DFT results

Formula, Case, Theory, Remark, Result
amorphous In-Ga-Zn-O (In:Ga:Zn = 4:1:1), "In atom (bonded to 5 O at 2.10 to 2.21 Å), quenched structure 5, no defects", HSE06 on r2SCAN geometries, "such values missed their lab check, which had only other elements; a learned potential made the glass", quadrupole coupling constant C_Q of ¹¹⁵In 176 MHz
Si3N4/Al0.25Ga0.75N structure with polar interfaces, "N dangling bond (backed by two Si and one Al) (charge -1; 1.1 Å into the amorphous Si3N4 from the interface at the metal face (0001) of Al0.25Ga0.75N; nearest its centre are N at 0.0 Å, Si at 1.7 Å and Si at 1.7 Å) in a stack", PBEsol on HSE06 geometries, atoms' shifts narrowly missed their lab check; one small model of the interface, "defect-induced N 1s core-level binding-energy shift without final-state effects, for an individual atom 0.0 Å from the defect centre -2.19 eV; initial-state contribution to the defect-induced Si 2p binding-energy shift ΔE_B of an individual atom 1.7 Å from the defect center (algebraically lower of 2 distinct shifts at that distance) -0.90 eV; initial-state Si 2p BE shift due to the defect for the atom with the higher of 2 distinct values 1.7 Å from its center -0.77 eV; defect-induced Al 2p core-level binding-energy shift without final-state effects, for an individual atom 1.9 Å from the defect centre -0.72 eV; defect-induced N 1s core-level binding-energy shift without final-state effects, for an individual atom 2.7 Å from the defect centre -0.70 eV; mean initial-state N 1s core-level shift (CLS) in binding energy due to the defect for 2 atoms at 2.8 Å from its centre -0.52 eV"